Zr4Ir2N (Fd-3m) by DFT-r2SCAN → surface energy of the lowest termination of the easiest face 1.57 J/m², work function of the lowest termination of the easiest face 2.86 eV
SrNi2Ge (P63/mmc) by DFT-r2SCAN → surface energy of the lowest termination of the easiest face 0.63 J/m², work function of the lowest termination of the easiest face 3.22 eV
Ga2Hf5N3 (R-3m) by DFT-r2SCAN → surface energy of the lowest termination of the easiest face 1.69 J/m², work function of the lowest termination of the easiest face 3.43 eV
Pd4Si (Cmmm) by DFT-r2SCAN → surface energy of the lowest termination of the easiest face 1.37 J/m², work function of the lowest termination of the easiest face 4.80 eV